Calculated properties

Within r²SCAN+rVV10, a neutral Zn atom on In's site in bare InAs(110) surface (surface cell area 1.57 nm²) is found to have an average Zn-host bond distance d_avg (surface atomic layer) of 2.43 Å, a bond length averaged over all bonds from a second-atomic-layer Zn atom to the host lattice of 2.50 Å, a mean Zn–host bond distance with Zn in the 3rd atomic layer of 2.48 Å, a mean Zn-host bond length in the third subsurface layer of 2.48 Å and an average bond length between a Zn atom in the sixth atomic layer and its host neighbors of 2.48 Å.
Within RPBE ΔSCF on r²SCAN+rVV10 geometries, a surface Co atom (bonded to H and 9 Co, and to Si of the adsorbate; 0.1 Å above the adsorbate-free surface's top heavy atom; one of 3 alike) beside reacted SiH3Cl (split into ClH2Si (on Co) and H (on Co)) on adsorbate-free Co(0001) (adsorbate coverage of 1.19 per nm²) (remark: its lab check passed, but had no case like this; other products may be lower; about the mean of a spin-split line) is found to have a Co 2p3/2 chemical shift referenced to the substrate's own Co 2p3/2 line of 0.03 eV.
The N–Y complex (N(O)–Y(Hf)) in baddeleyite-type HfO2 (+3 charge state, spin-1/2, at the O site with 3 Hf neighbors at an average distance of 2.08 Å, near-C1 symmetry) was studied in HSE06, where its combined contribution of all hafnium atoms to the net spin magnetisation equals 0.01 electrons, its combined contribution of all nitrogen atoms to the net spin magnetisation equals 0.66 electrons, its combined contribution of all oxygen atoms to the net spin magnetisation equals 0.32 electrons and its combined contribution of all yttrium atoms to the net spin magnetisation equals 0.00 electrons.
Within LAK on r²SCAN geometries, an O atom (bonded to 2 Ga and 1 Zn; 3.77 Å from the defect) at an O vacancy holding two H (charge +2; as one H on metal and a hydroxyl; the missing O was bonded to 2 Ga and 1 Zn; nearest metals Ga at 1.9 Å, Ga at 2.2 Å, Zn at 2.6 Å, Ga at 3.0 Å and Ga at 3.6 Å) in amorphous phase of In-Ga-Zn-O with 1:4:1 cation stoichiometry (remark: such values missed their lab check; a learned potential made the glass) is found to have a ¹⁷O quadrupole coupling C_Q (eQV_zz/h) of 5.05 MHz.
Within HSE06, an As vacancy carrying 2 added H near the interface of an Al2O3 layer on As-terminated In0.5Ga0.5As(001) (d = 1.1 Å into In0.5Ga0.5As, interface 1: upper As-term. In0.5Ga0.5As(001)/Al2O3) (remark: one site in one model; not checked against measurements) is found to have a total binding energy with respect to 2 isolated H atoms (positive = stable), with the charge state held at +1 of 4.91 eV, a total binding energy with respect to 2 isolated H atoms (positive = stable), with the charge state held at 0 of 4.91 eV, a total binding energy with respect to 2 isolated H atoms (positive = stable), with the charge state held at -1 of 5.25 eV, an energy gained on binding 2 isolated hydrogen atoms, Fermi level at the VBM of In0.5Ga0.5As of 4.58 eV, an Eb relative to 2 isolated H atoms (Eb > 0 if bound), EF at midgap of In0.5Ga0.5As of 4.91 eV and an energy to remove 2 H atoms to the free-atom limit, Fermi level at the bottom of the In0.5Ga0.5As conduction band of 4.91 eV.
Within HSE06-D3(BJ)//r²SCAN+rVV10 with a ωB97M-V cluster correction, the etch step (*Si)GeCl3 + Cl(g) → *Si• + GeCl4(g) (Cl• breaking the last Ge-Si back bond, from the Ge side; once the site has reacted with 2 Cl2) on Cl-terminated Si0.5Ge0.5(100)-(2×1) surface with one Cl per dimer atom (starting geometry around one Ge atom: Ge-Cl bonds of 2.17, 2.17 and 2.17 Å, Ge-Si bond of 2.52 Å, in a cell of 1.22 nm²) (remark: not checked against measurements; includes the strain of a crowded layer; one random arrangement of the alloy; without the halogen atom's spin-orbit coupling) is found to have a binding energy of the reactant on the surface before reaction (negative if bound) of -0.20 eV.
An O atom (neighbours Zn at 1.96 Å (which has 4 O), In at 2.15 Å (5 O), In at 2.27 Å (6 O), In at 2.33 Å (6 O); 2.14 Å from the defect) at an O vacancy (charge +2; the missing O was bonded to 2 In and 2 Zn; nearest metals Zn at 2.2 Å, In at 2.3 Å, In at 2.5 Å, Zn at 2.5 Å and In at 3.4 Å) in amorphous phase of In-Ga-Zn-O with 10:1:1 cation stoichiometry (spectral broadening 1 eV, measured ZnO peak used as the energy calibration standard) was studied in r²SCAN with half a core hole (remark: not checked against measurements; a learned potential made the glass), where its O K-edge XAS peak cross-section (1st of 5 peaks) equals 0.83 Mb, its O K-edge XAS intensity at the top of peak 2 of 5 (as a cross section) equals 0.80 Mb, its O K-edge absorption cross section at the 3rd of 5 peaks equals 0.94 Mb, its σ_peak (O K-edge, peak 4 of 5) equals 0.90 Mb and its σ_peak (O K-edge, peak 5 of 5) equals 0.37 Mb.
Within r²SCAN, an In atom (neighbours O at 2.07, 2.09, 2.09, 2.16 and 2.24 Å; nearest metal Zn at 2.98 Å; 2.87 Å from the defect) at interstitial H (charge +1; as a hydroxyl; nearest metals Ga at 2.5 Å, In at 2.6 Å, In at 2.6 Å, In at 2.9 Å and In at 3.1 Å) in amorphous phase of In-Ga-Zn-O with 5:1:3 cation stoichiometry (remark: not checked against measurements; a learned potential made the glass; without the cell's charged background, about 0.2 eV higher per unit of positive charge; with the core hole its sign may differ) is found to have an In 1s XPS binding energy shift (initial-state approximation) referenced to the mean of all In sites in the defect-free film of 0.15 eV and a change in the atom's initial-state In 1s binding energy on introducing the defect of 0.40 eV.
Within r²SCAN with half a core hole, an O atom (of a hydroxyl; neighbours Zn at 1.92 Å (which has 4 O), Zn at 1.95 Å (4 O); H at 0.991 Å; 0.99 Å from the defect) at interstitial H (charge +1; as a hydroxyl; nearest metals Zn at 2.5 Å, Zn at 2.5 Å, Zn at 2.6 Å, Zn at 2.8 Å and Zn at 2.9 Å) in amorphous gallium zinc oxide with an atomic Ga:Zn ratio of 1:5 (spectral broadening 1 eV, measured ZnO peak used as the energy calibration standard) (remark: such values missed their lab check; a learned potential made the glass; includes a lasting rearrangement of the glass) is found to have a leading-edge position of the O K-edge XAS at σ_abs = 0.25 Mb of 533.21 eV, a normalized first moment of the O K-edge XAS spectrum over 528–548 eV of 540.13 eV, an O K-edge XANES peak energy (peak 1 of 2) of 535.0 eV and an O K-edge XAS peak position (peak 2 of 2) of 539.8 eV.
phosphorus migration along a Σ5 [001](310) symmetric tilt grain boundary of bcc-Mo was studied in PBEsol (remark: the same calculation in r2SCAN missed its lab check), where its relative energy of substitutional P, referenced to the most stable P state there equals 0.37 eV and its ΔE of the P interstitial or interstitialcy vs. the most stable P configuration there equals 0.00 eV.
Within r²SCAN-D4//ωB97X-D3(BJ), the gas-phase silylation Ir(acac)3 + SiH4 → Ir(SiH3)(acac)2 + Hacac (Hacac: acetylacetone (enol), acac: acetylacetonate) (remark: not checked against measurements; part of the path wasn't followed, so the barrier may be higher) is found to have an enthalpy of activation at 298 K (singlet pathway, from separated reactants) of 65.3 kJ/mol.
Within transition-state theory with Eckart tunneling on ωB97M-V//ωB97X-D3(BJ), the gas-phase abstraction Ru(cod)(CO)3 + H → Ru(cyclo[CH2CH2CHCHCH2CHCHCH])(CO)3 + H2 (cod: 1,5-cyclooctadiene) (remark: not checked against measurements) is found to have a log₁₀ of the rate coefficient in cm³ molecule⁻¹ s⁻¹ at 100 °C in the high-pressure limit of -12.9, a log₁₀ of the rate coefficient in cm³ molecule⁻¹ s⁻¹ at 200 °C in the high-pressure limit of -12.4, a log₁₀ of the rate coefficient in cm³ molecule⁻¹ s⁻¹ at 300 °C in the high-pressure limit of -12.1 and a log₁₀ of the rate coefficient in cm³ molecule⁻¹ s⁻¹ at 400 °C in the high-pressure limit of -11.9.
Within r²SCAN ΔSCF, an O atom (neighbours In at 2.08 Å (which has 5 O), In at 2.14 Å (6 O), In at 2.21 Å (6 O), In at 2.30 Å (6 O)) in amorphous indium zinc oxide with an atomic In:Zn ratio of 5:1 (quenched sample no. 5, free of defects) (remark: not checked against measurements; a learned potential made the glass) is found to have an O 1s core-level binding energy shift relative to the O average in the defect-free film of 0.21 eV.
Within r²SCAN on r²SCAN+rVV10 geometries, the reaction La-O + HCl → La-Cl + H-O of one molecule with one La-O bond in amorphous La2O3 (lowest found in a search over such bonds) (remark: the same calculation in r2SCAN+rVV10 missed its lab check on reaction energies; a learned potential made the glass; the search is unsure in glasses with a metal; the attacked bond doesn't fully break) is found to have a product-state energy with the free molecule plus empty glass as the zero of energy (negative = more stable) of -2.55 eV.
An ordered monolayer of the amine C12H27N (R-NH2 → RNH2*, R = dodecyl) on bare Re(0001) substrate (molecules packed at 3.81 per nm², 1 to a cell) was studied in rev-vdW-DF2 (remark: this kind of calculation missed its lab check; such tilts were far too large), where its chain tilt with respect to the substrate normal equals 49 deg.
interstitial oxygen near the interface between amorphous Al2O3 and the underlying amorphous SiO2 (depth of 0.9 Å in amorphous Al2O3 from interface 2, 4 Al neighbor(s) in charge state +2, 4 Al neighbor(s) in charge state -2) was studied in HSE06 (remark: one site in one model; shallow levels aren't counted; a charge that is stable in HSE06 wasn't tried in r2SCAN; the defect moves or rebonds away from this site), where its equilibrium charge state for EF = E_VBM of a-Al2O3 equals 2 e and its stable charge q with the Fermi energy at the amorphous Al2O3 conduction-band edge equals -2 e.
the reaction Co(CO)(NO)* → Co(NO)* + CO* on Al/Co-terminated CoAl(110) was studied in harmonic transition-state theory on optB88-vdW//rev-vdW-DF2 (remark: the same calculation in rev-vdW-DF2 missed its lab check on barriers; a ligand is bound by another atom than usual), where its log10(kf/s⁻¹) at 200 °C equals 11.1, its log10(kf/s⁻¹) at 300 °C equals 11.7 and its log10(kf/s⁻¹) at 400 °C equals 12.1.
Within DD-r²SCAN + one-dimensional multiphonon theory with HSE06 coupling, a Cu-for-Y substitution (Cu(Y)) in cubic Y2O3 (at the Y site with 6 O neighbors (average distance 2.28 Å), spin moment 1 μB in the +1 charge state and 2 μB in the 0 charge state, with the +1 charge state in a metastable structure) (remark: may be a broken-symmetry spin state; the carrier changes its orbital on the way; the host also self-traps holes; from an extrapolated curve; such values missed their lab check badly, and real capture can be far faster) is found to have a hole capture cross section by direct multiphonon emission at 300 K for the defect in charge state 0 of 6.3e-15 cm².
the RuO(NH2)2F2···NH3 precursor complex on the gas-phase protolysis pathway to RuO(NH2)3F + HF (singlet spin state) was studied in ωB97M-V//ωB97X-D3(BJ) (remark: not checked against measurements), where its ΔH_298 with respect to the isolated reactants equals -24.8 kJ/mol.
Within r²SCAN+rVV10, a shorted parallel-plate capacitor made of (0001)-oriented WZ Al0.67Sc0.33N and (111)-oriented, titanium-terminated TiN electrodes (8 cation planes thick, ordered alloy with zigzag chains of the rarer cation, rock-salt TiN strained to fit the film, abrupt single-domain model, polarized from bottom to top, with one N vacancy in the layer of cation plane 2 from the bottom, one per 55 Å², neutral cell, planes counted from the interface that the polarization points away from) (remark: not checked against measurements; the electrode is strained by up to 5.6%) is found to have a polar cation–anion off-centring along the film normal in cation layer 7 of 0.54 Å and a polar cation–anion off-centring along the film normal in cation layer 8 of 0.58 Å.
Within rev-vdW-DF2, the band of the rock of CH3 bonded to C (the highest in wavenumber of 5 such; 3 modes per cell) at the reacting site after the step O-H* + Hf(OiPr)4 → O-Hf(OiPr)3* + iPrOH on (101) surface of α-cristobalite SiO2 with 4.9 Q³ silanols/nm² (1.6 nm² supercell) (remark: such values missed their lab check in r2SCAN+rVV10; the product may have lower forms) is found to have a harmonic freq. (intensity-weighted avg.) of 1150 cm⁻¹.
Within HSE06, a Si atom (bonded to 1 H at 1.44 Å and 3 O at 1.59 to 1.60 Å; bonded to the added H; 1.9 Å into the amorphous SiO2 from the interface) at an N vacancy with added 2 H (charge 0; spin moment 1 μB; 0.3 Å into the amorphous SiO2 from the interface) in a stack of SiO2 on (1-100) GaN (remark: one small model of the interface; atoms move off their sites; a lower structure may be missing) is found to have a q_IAO(Si) in the ground state of 1.63 e.
Within r²SCAN+rVV10, one triplet O2 molecule in amorphous CaMgSi2O6 network (at one cell's bottleneck, in a ring of 2 Ca, 1 Mg, 3 Si and 6 O atoms, centred 1.74 Å from the nearest atom of the undisturbed glass, closest contact O to O 2.30 Å, at the transition state) (remark: a learned potential made the glass; bonds of the glass change; the search can miss sites where the gas takes an electron or reacts; a lower path may be missing) is found to have a highest harmonic vibrational wavenumber of the guest in the rigid glass of 1440 cm⁻¹, a harmonic wavenumber ν̃ of the 2nd highest guest mode in a rigid glass matrix of 340 cm⁻¹, a 3rd highest harmonic frequency of the guest (host atoms fixed) of 320 cm⁻¹, a harmonic vibrational frequency of the guest's 4th highest mode with the glass atoms frozen of 210 cm⁻¹ and a harmonic vibrational frequency of the guest's 5th highest mode with the glass atoms frozen of 170 cm⁻¹.
Within r²SCAN ΔSCF on r²SCAN+rVV10 geometries, a C atom (bonded to 3 H and C; one of 6 alike) of intact adsorbed Al(iBu)3 on hydroxylated (0001) surface of α-Al2O3 with a bridging OH density of 15.3 nm⁻² (adsorbate coverage of 0.73 per nm²) (remark: not checked against measurements) is found to have a core-level C 1s binding-energy shift (relative to C bonded to 3 H and C in gaseous Al(iBu)3, a mean over 6 such atoms) of -1.59 eV, an initial-state part of the C 1s shift (relative to C bonded to 3 H and C in gaseous Al(iBu)3, a mean over 6 such atoms) of -0.85 eV and a final-state (screening) part of the C 1s shift (relative to C bonded to 3 H and C in gaseous Al(iBu)3, a mean over 6 such atoms) of -0.74 eV.
Within RPBE//rev-vdW-DF2, the surface reaction CH3CH(CH3)OH(ads) → CH3CH(CH2)OH(ads) + H(ads) on Cp-covered Ir(111) (1.9 Cp nm⁻²) (1.61 nm² surface supercell) (remark: the layer has a lower arrangement that the search missed; it binds differently on the clean surface; the clean surface's cell may differ in width) is found to have a ΔETS relative to the clean surface (gas-phase reference for both) of 0.58 eV.
A Zn atom (with a share of the trapped electrons; neighbours O at 1.95, 2.02 and 2.03 Å; nearest metal Ga at 2.53 Å; 1.72 Å from the defect) at an O vacancy (charge 0; the missing O was bonded to 1 Ga and 3 Zn; nearest metals Ga at 1.6 Å, Zn at 1.7 Å, Zn at 1.9 Å, Zn at 2.4 Å and Zn at 3.4 Å) in amorphous phase of In-Ga-Zn-O with 2:1:3 cation stoichiometry was studied in r²SCAN (remark: a learned potential made the glass), where its additional s electron count in the atom's sphere compared with its defect-free value equals 0.06.
Within HSE06, a vanadium-for-Zr substitution in monoclinic ZrO2 (P21/c, No. 14) (charge -2, spin 3/2, about C1 symmetry, nucleus: Zr with 7 O at 2.03 to 2.28 Å, 3.14 Å from the atom with the most spin) (remark: not checked against measurements) is found to have a CQ(⁹¹Zr) of -24.5 MHz and an asymmetry parameter η of 0.35.
Within RPBE//rev-vdW-DF2, dissociation of adsorbed cyclo[C(CH3)(SiI3)CHCHCHCH] into adsorbed MeCp and adsorbed SiI3 on Si-terminated HfSi(210), with axes b < c < a (remark: not checked against measurements; an adsorbate has partly split) is found to have a reaction energy for separately adsorbed reactants and products of -2.12 eV.
water-solvated Zn(OH)(H2O)2-OZn(OH)(H2O)2 (reactant, before attack at the bond written as a dash) was studied in ωB97M-V/SMD//B3LYP-D4, where its Zn-O Wiberg bond order (bond to the leaving group) equals 0.16, its q_IAO(central Zn) equals 1.54 e, its IAO charge on the leaving O equals -1.17 e, its ε_HOMO equals -10.229 eV and its LUMO energy (may be a diffuse state) equals 0.430 eV.
heavily nitrogen-doped ZnSe (F-43m, 1.4×10²¹ dopant atoms/cm³ on 6.25% of the selenium sites) (periodic neutral impurities, r2SCAN lattice of the undoped host, spin-orbit coupling neglected) was studied in HSE06 on r²SCAN geometries (remark: this method missed its lab check), where its BM shift (undoped host, RBA, same hole density p) equals 0.441 eV, its m_opt (pristine host, rigid-band model, equal hole density) equals 0.693 m0 and its bare plasma frequency ωp of the pristine host under rigid-band p-type doping to the same carrier density equals 1.65 eV.
Within PBEsol, the band of the Ge-S stretch of S bonded to Ge and Mo (one mode per cell) at the reacting site after the step S-H* + MoO2Cl2 → S-MoO2Cl* + HCl on 2×1-reconstructed (100) face of germanium with each row consisting of identically oriented SH–Ge–Ge–H dimers (1.3 nm² supercell) (remark: the product may have lower forms) is found to have a harmonic frequency of 318 cm⁻¹.
Vacancy-mediated migration of Ga in Al (Fm-3m, No. 225) (on the Al sublattice, in a pair with one Al vacancy) was studied in r²SCAN (remark: this method missed its lab check on differences between solutes), where its intrinsic diffusion activation energy (equilibrium vacancies) equals 1.42 eV and its activation energy of diffusion at a fixed vacancy concentration equals 0.68 eV.